- orthorhombic calcium chloride (space group Pnnm): r2SCAN+rVV10 shear modulus G 13.7 GPa, E 35.3 GPa, Poisson's ratio (μ) 0.29, mass per unit volume 2.24 g/cc, bulk modulus 28.1 GPa, universal elastic anisotropy (AU) 1.9; vs experimental value: density 2.152 g/cm³ (C35)
- MgZn3(CO3)4 (space group R-3): r²SCAN shear modulus G 61.2 GPa, E 159 GPa, Poisson's ratio (μ) 0.30, mass per unit volume 4.10 g/cc, bulk modulus 126 GPa, universal elastic anisotropy (AU) 0.57
- RuZn₃ (space group Pm-3m): r²SCAN shear modulus G 68.5 GPa, E 180 GPa, Poisson's ratio (μ) 0.31, mass per unit volume 9.24 g/cc, bulk modulus 160 GPa, universal elastic anisotropy (AU) 1.1
- Ti2NiPd9 (space group P4/mmm): r²SCAN shear modulus G 72.6 GPa, E 193 GPa, Poisson's ratio (μ) 0.33, mass per unit volume 10.5 g/cc, bulk modulus 185 GPa, universal elastic anisotropy (AU) 1.2
- Pb₃Si₂O₇ (space group R-3c): r²SCAN shear modulus G 14.3 GPa, E 36.9 GPa, Poisson's ratio (μ) 0.29, mass per unit volume 6.72 g/cc, bulk modulus 21.8 GPa, universal elastic anisotropy (AU) 3.0; vs experimental value: density 6.707 g/cm³ (barysilite)
- ScTi₂Cu₄ (space group I4/mmm): r²SCAN shear modulus G 56.8 GPa, E 149 GPa, Poisson's ratio (μ) 0.31, mass per unit volume 6.51 g/cc, bulk modulus 131 GPa, universal elastic anisotropy (AU) 1.2
- ScCoGe (space group P-62m): r²SCAN shear modulus G 74.7 GPa, E 185 GPa, Poisson's ratio (μ) 0.24, mass per unit volume 6.26 g/cc, bulk modulus 117 GPa, universal elastic anisotropy (AU) 0.60
- Ba₃YRh₂O₉ (space group P-3m1): r²SCAN shear modulus G 75.5 GPa, E 194 GPa, Poisson's ratio (μ) 0.29, mass per unit volume 6.78 g/cc, bulk modulus 153 GPa, universal elastic anisotropy (AU) 0.00
- TiV₃O₈ (space group Cc): r2SCAN+U shear modulus G 61.5 GPa, E 164 GPa, Poisson's ratio (μ) 0.34, mass per unit volume 3.92 g/cc, bulk modulus 168 GPa, universal elastic anisotropy (AU) 0.19
- HgBeSe₂ (space group Pna2₁): r²SCAN shear modulus G 28.9 GPa, E 75.2 GPa, Poisson's ratio (μ) 0.30, mass per unit volume 6.81 g/cc, bulk modulus 62.9 GPa, universal elastic anisotropy (AU) 0.23
- Co3InB (space group Pm-3m): r²SCAN shear modulus G 96.6 GPa, E 246 GPa, Poisson's ratio (μ) 0.27, mass per unit volume 8.71 g/cc, bulk modulus 182 GPa, universal elastic anisotropy (AU) 0.58
- C14H11ClF3N (space group P-1): r2SCAN+rVV10 shear modulus G 5.5 GPa, E 14.5 GPa, Poisson's ratio (μ) 0.32, mass per unit volume 1.56 g/cc, bulk modulus 11.1 GPa, universal elastic anisotropy (AU) 7.5
- Y8Ge3PS4 (space group R-3m): r²SCAN shear modulus G 54.8 GPa, E 134 GPa, Poisson's ratio (μ) 0.22, mass per unit volume 4.86 g/cc, bulk modulus 79.3 GPa, universal elastic anisotropy (AU) 0.36
- Ba₂SrYSe₄ (space group P2/m): r2SCAN+rVV10 shear modulus G 30.9 GPa, E 77.3 GPa, Poisson's ratio (μ) 0.25, mass per unit volume 5.19 g/cc, bulk modulus 51.9 GPa, universal elastic anisotropy (AU) 1.3
- monoclinic zinc metasilicate pyroxene: r²SCAN shear modulus G 51.9 GPa, E 130 GPa, Poisson's ratio (μ) 0.25, mass per unit volume 4.24 g/cc, bulk modulus 68.4 GPa, universal elastic anisotropy (AU) 1.5; vs experimental value: bulk modulus 75 GPa (clinopyroxene HT-C2/c); ZnSiO3 (amorphous): density 3.86 g/cm³ (glass)
- SrCa₂TeO₆ (space group P2₁/c): r²SCAN shear modulus G 60.4 GPa, E 153 GPa, Poisson's ratio (μ) 0.26, mass per unit volume 4.69 g/cc, bulk modulus 107 GPa, universal elastic anisotropy (AU) 0.21